Simulation summary

| Crystal | Space group | System | Functional | Remark | Result | experimental value |
|---|---|---|---|---|---|---|
| WMo3SSe7 | - | sheet, -2% biaxial strain in its plane | WC | - | hole eff. mass (directional harmonic avg.) 0.595 m_0 | - |
| MgAl2S2Se2 | C2 | - | GGA-PBEsol | - | hole eff. mass (directional harmonic avg.) 1.157 m_0 | - |
| alpha-LiFeO2-type lithium indium oxide | - | +3% biaxial strain parallel to (001) | PBEsol+D3(BJ) | doubtful | hole eff. mass (directional harmonic avg.) 1.296 m_0 | - |
| monoclinic hafnium oxide | - | -1.5% biaxial strain parallel to (010) | GGA-PBE | doubtful | hole eff. mass (directional harmonic avg.) 3.425 m_0; total energy per atom referenced to zero strain 4.504 meV/atom | - |
| Pb2SnTiO6 | P4/mmm | - | GGA-PBEsol | doubtful: the differences between the cells may be largely numerical noise or rounding | hole eff. mass (directional harmonic avg.) 1.443 m_0 | - |
| LiBiI4 | Imma | +0.5% biaxial strain parallel to (001) | r²SCAN | - | hole eff. mass (directional harmonic avg.) 0.796 m_0; total energy per atom referenced to zero strain 0.095 meV/atom; ⟨σ∥⟩ (tension positive) 0.100 GPa | - |
| Cu2ClBr | P3m1 | - | optB88-vdW | - | hole eff. mass (directional harmonic avg.) 0.485 m_0 | - |
| Pb2HfZrO6 | P4mm | +2% biaxial strain parallel to (100) | mBJ | doubtful | hole eff. mass (directional harmonic avg.) 0.768 m_0 | - |
| Ca3VO4 | Pm-3m | - | r²SCAN | - | hole eff. mass (directional harmonic avg.) 3.942 m_0; highest spin magnetic moment among all atomic sites 2.336 Bohr magnetons | - |
| NaLiCl2 | P4/mmm | - | GGA-PBE | doubtful | hole eff. mass (directional harmonic avg.) 1.271 m_0 | - |
| BN | P63/mmc | +3.6% biaxial strain in the (0001) plane, other dimensions held | rVV10 | doubtful | hole eff. mass (directional harmonic avg.) 1.239 m_0 | - |
| BaCaHf2O6 | Fm-3m | - | GGA-PBEsol | doubtful | hole eff. mass (directional harmonic avg.) 1.220 m_0 | - |
| YIn4N5 | I4/m | -1.5% biaxial strain in the (001) plane | GGA-PBEsol | - | hole eff. mass (directional harmonic avg.) 0.696 m_0; total energy per atom referenced to zero strain 6.438 meV/atom; ⟨σ∥⟩ (tension positive) -5.336 GPa | - |
| Cd2Hg2Cl3I5 | Pmm2 | +2% biaxial strain parallel to (001) | PBE+D3(BJ) | - | hole eff. mass (directional harmonic avg.) 0.848 m_0; total energy per atom referenced to zero strain 1.300 meV/atom; ⟨σ∥⟩ (tension positive) 0.287 GPa | - |
| zinc-blende SiSn | - | - | rev-vdW-DF2 | - | hole eff. mass (directional harmonic avg.) 0.066 m_0 | - |
| 4H-silicon carbide | - | (11-20) biaxial strain, ε∥ = +2%, ε⊥ = 0 | GGA-PBEsol | - | hole eff. mass (directional harmonic avg.) 0.655 m_0; total energy per atom referenced to zero strain 14.28 meV/atom; ⟨σ∥⟩ (tension positive) 10.72 GPa | unstrained SiC (4H, P63mc): hole mass 1 m_e (300 K) |
| SrAl2HfO6 | R32 | - | GGA-PBE | doubtful | hole eff. mass (directional harmonic avg.) 1.985 m_0 | - |
| WMo3O12 | Pm | +1.2% axial strain in the [100] direction | GGA-PBEsol | - | hole eff. mass (directional harmonic avg.) 1.751 m_0 | - |
| elpasolite CLLC | Fm-3m | - | GGA-PBEsol | doubtful | hole eff. mass (directional harmonic avg.) 1.760 m_0 | - |
| SnGe3Se4 | Pm | -3.6% uniaxial strain along [010] | LDA | - | hole eff. mass (directional harmonic avg.) 0.329 m_0 | - |
| TlNaTiF6 | F-43m | - | GGA-PBE | doubtful | hole eff. mass (directional harmonic avg.) 1.981 m_0 | - |
| Hf2TiSiO8 | Cmm2 | - | LDA | - | hole eff. mass (directional harmonic avg.) 2.367 m_0 | - |
| cubic potassium aluminate | - | - | GGA-PBEsol | doubtful | hole eff. mass (directional harmonic avg.) 1.732 m_0 | - |
| Pt2S3Se | P3m1 | - | r2SCAN+rVV10 | - | hole eff. mass (directional harmonic avg.) 1.084 m_0 | - |
| Mg2Zn3S5 | R3m | -1.5% biaxial strain parallel to (0001) | GGA-PBEsol | - | hole eff. mass (directional harmonic avg.) 0.514 m_0; total energy per atom referenced to zero strain 4.050 meV/atom; ⟨σ∥⟩ (tension positive) -2.027 GPa | - |
| Hf2N2S | P6_3/mmc | - | r²SCAN | - | hole eff. mass (directional harmonic avg.) 0.450 m_0; arithmetic mean of the Voigt and Reuss shear moduli 78.72 GPa; E_VRH 206.1 GPa; elastic stiffness c11 298.7 GPa; elastic stiffness c12 164.7 GPa | - |
| germanium diselenide | Fdd2 | (001) biaxial strain, ε∥ = +2.25%, ε⊥ = 0 | r²SCAN | doubtful | hole eff. mass (directional harmonic avg.) 2.727 m_0 | - |
| BST50 | Pm | - | TPSS | doubtful | hole eff. mass (directional harmonic avg.) 1.141 m_0 | - |
| NaAlTe2 | I4/mcm | - | GGA-PBE | doubtful | hole eff. mass (directional harmonic avg.) 0.657 m_0 | - |
| LaBiAl2O6 | P-3m1 | - | GGA-PBEsol | - | hole eff. mass (directional harmonic avg.) 1.960 m_0 | - |
| monoclinic silver carbonate | - | -0.8% axial strain in the [010] direction | GGA-PBEsol | doubtful | hole eff. mass (directional harmonic avg.) 1.062 m_0 | - |
| magnesium metagermanate | C2/m | ε = +1.5% along [100], all other strain components zero | GGA-PBE | doubtful | hole eff. mass (directional harmonic avg.) 3.092 m_0 | - |